Simulation summary

A Zn atom (bonded to 4 O; 2.73 Å from the defect) at interstitial H (charge +1; as a hydroxyl; nearest metals Zn at 2.4 Å, Zn at 2.4 Å, Zn at 2.5 Å, Zn at 2.5 Å and Zn at 2.7 Å) in a-Ga-Zn-O (cation ratio Ga:Zn = 1:5) was studied in LAK on r²SCAN geometries (remark: such values missed their lab check; a learned potential made the glass), where its zinc-67 quadrupolar coupling C_Q equals 25.5 MHz.
Within HSE06 on r²SCAN geometries, a Zn atom (bonded to 4 O at 1.86 to 2.06 Å) in non-crystalline In–Ga–Zn oxide with [In]:[Ga]:[Zn] = 2:1:3 (non-defective cell, melt-quench realization 6) (remark: such values missed their lab check; a learned potential made the glass) is found to have a zinc-67 quadrupolar coupling C_Q of -22.7 MHz.
Within r²SCAN, a Zn atom (bonded to 4 O at 1.91 to 2.22 Å) in amorphous Ga-Zn oxide (Ga:Zn = 1:1) (defect-free, quenched sample 8) (remark: such values missed their lab check; a learned potential made the glass) is found to have a zinc-67 quadrupolar coupling C_Q of 25.9 MHz and a ηQ of 0.69.
A Zn atom (neighbours O at 1.98, 2.00 and 2.03 Å; H at 1.59 Å; nearest metal Zn at 2.92 Å; 1.59 Å from the defect) at an O vacancy holding one H (charge -1; as H on metal; the missing O was bonded to 1 In and 3 Zn; nearest metals In at 1.7 Å, Zn at 1.9 Å, Zn at 2.0 Å, Zn at 2.2 Å and Zn at 3.1 Å) in a-In-Zn-O (cation ratio In:Zn = 1:3) was studied in HSE06 on r²SCAN geometries (remark: such values missed their lab check; a learned potential made the glass; it may ionize in a larger cell; metals trap two of the electrons, and in HSE06 such forms are almost never as stable as charge +1; the sign means little, as η is near 1), where its zinc-67 quadrupolar coupling C_Q equals 16.8 MHz and its ηQ equals 0.97.
A Zn atom (bonded to 4 O; 3.58 Å from the defect) at an O vacancy holding one H (charge -1; as H on metal; the missing O was bonded to 1 Ga and 2 Zn; nearest metals Zn at 1.3 Å, Zn at 2.0 Å, Ga at 2.7 Å, Ga at 3.2 Å and Ga at 3.4 Å) in a-Ga-Zn-O (cation ratio Ga:Zn = 1:2) was studied in r²SCAN (remark: such values missed their lab check; a learned potential made the glass; metals trap two of the electrons, and in HSE06 such forms are almost never as stable as charge +1), where its zinc-67 quadrupolar coupling C_Q equals -19.1 MHz and its ηQ equals 0.74.
Within LAK on r²SCAN geometries, a Zn atom (bonded to 4 O; 2.40 Å from the defect) at interstitial H (charge -1; as H on metal; nearest metals Zn at 1.6 Å, Zn at 1.7 Å, Zn at 2.4 Å, Zn at 2.5 Å and In at 3.1 Å) in a-In-Zn-O (cation ratio In:Zn = 1:5) (remark: such values missed their lab check; a learned potential made the glass; usually not the lowest form at this charge) is found to have a zinc-67 quadrupolar coupling C_Q of -26.7 MHz.
Within r²SCAN, a Zn atom (bonded to 4 O; 2.39 Å from the defect) at interstitial H (charge +1; as a hydroxyl; nearest metals Zn at 2.4 Å, Ga at 2.6 Å, In at 2.7 Å, Ga at 2.9 Å and Ga at 3.3 Å) in non-crystalline In–Ga–Zn oxide with [In]:[Ga]:[Zn] = 1:4:1 (remark: such values missed their lab check; a learned potential made the glass) is found to have a zinc-67 quadrupolar coupling C_Q of 18.0 MHz and a ηQ of 0.84.
Within HSE06 on r²SCAN geometries, a Zn atom (neighbours O at 2.00, 2.02 and 2.06 Å; H at 1.61 Å; nearest metal Zn at 3.07 Å; 1.61 Å from the defect) at an O vacancy with one H 2.4 Å away (charge -1; as H on metal; the missing O was bonded to 2 In and 2 Zn; the metals nearest to the vacant site are In at 1.8 Å, Zn at 2.2 Å, In at 2.4 Å, Zn at 2.4 Å and Zn at 3.5 Å) in a-In-Zn-O (cation ratio In:Zn = 1:2) (remark: such values missed their lab check; a learned potential made the glass; it may ionize in a larger cell; metals trap two of the electrons, and in HSE06 such forms are almost never as stable as charge +1; the sign means little, as η is near 1) is found to have a zinc-67 quadrupolar coupling C_Q of 18.2 MHz and a ηQ of 0.94.